Computed values

compound, system, functional, remark, d_min(Ga–N) [Å], average bond vector change in regions remote from the dopants [Å]
a free-standing (0001) film of 7 cation layers cut from wurtzite (P63mc) ZnO, "2×2 cell, with 2 × (OH⁻ added on the positive face and H⁺ added on the negative face), doped with 1 Ga for Zn and 1 N for O per 36 Å² cell, dopants in the outermost cation layer at the polarization's negative face", r²SCAN+rVV10, not checked against measurements, 1.90, 0.00